In the lab, CsPbBr3 (Pnma) shows a Young's modulus of 15.8 GPa. orthorhombic CsPbBr3 was studied in r²SCAN+rVV10, where its orientation-averaged shear modulus G equals 7.11 GPa, its isotropic Young's modulus equals 19.0 GPa, its isotropic Poisson ratio ν equals 0.336, its single-crystal elastic constant C11 equals 31.9 GPa, its single-crystal elastic constant C12 equals 13.8 GPa and its single-crystal elastic constant C13 equals 18.7 GPa.